First-principles data

We ran r2SCAN with HSE06 band edges on the Ag3Sn/AlN(0001) contact (remark: this method failed its lab check) and found that its electron barrier is 2.02 eV and its hole barrier is 3.59 eV. We ran a dielectric-dependent hybrid + SOC on Ca0.5Pb0.5HfO3/KTa0.75Sb0.25O3 on Ca0.5Pb0.5HfO3(001) (remark: this method failed a lab check: barrier for electrons) and found that its electron barrier from the first layer into the second is -1.406 eV. We ran r2SCAN+rVV10 on α-Ta(100) on top of hexagonal SrP(10-10) (remark: this method failed a lab check: work of separation) and found that its work of separation is 2.25 J/m². When P41212 Ti5Si4(100) on C2/c Y2SiO5(10-1) is calculated with r2SCAN+rVV10 (remark: this method failed a lab check: work of separation), the work of separation is 1.89 J/m². When the HfSn/6H-SiC(000-1) contact is calculated with r2SCAN, the interface energy is 1.37 J/m². When a Pt3Sn(111)/C(111) (diamond structure) stack is calculated with r2SCAN+rVV10, the spacing is 2.10 Å. We ran r2SCAN on the crystalline Ti3MoC4/a-Al2O3 interface, with 4.5 interfacial O atoms per nm² (remark: a learned potential made the glass) and found that its work function of the parted electrode is 4.818 eV. When substitutional C on the N site at the ZrB2(0001)/GaN(0001) interface (2.85×10¹⁴ per cm²) is calculated with HSE06 (remark: the cell has a built-in field; a lone dopant may differ; an idealized interface; the same calculation in r2SCAN failed its lab check on Si and Ge), the electron barrier is 1.60 eV and the hole barrier is 1.60 eV.